First-principles data

Li2SSb2Se3 in No. 1, neutral nitrogen in an interstitial position (N_i), 32-atom cell; AM05; calculated energy of the lowest unoccupied state relative to the highest occupied state 0.000 eV
C4HfNbTa2 in No. 2; SevenNet-l3i5 (machine-learned potential); volume 11.6 Å³ per atom
fluorite-type CoSi2 in Fm-3m, (110) surface, 5.7 Å film; DFT (PBE); surface energy σ 1.67 J/m²
Fe3Ni2, (001) film, about 13 Å thick ({100} on the underlying tetragonal axes), with Pt for the outermost Ni; DFT (PBE); WF 5.03 eV
AlGaSb2 in No. 160; rSCAN (remark: doubtful: it includes the strain energy of another functional's geometry); formation enthalpy -0.26 eV/atom
tantalum phosphide in No. 225; DFT-LDA; mean density of states in a window of roughly ±0.4 eV centred on EF 0.628 states/eV per atom
FeSi2V (100) surface in No. 4, 9.1 Å film; DFT (PBEsol) (remark: doubtful); WF 3.78 eV
HfSi4Ti (110) surface in No. 22, 4.3 Å film; DFT (PBE); mean density of states in a window of roughly ±0.2 eV centred on EF 0.494 states/eV per atom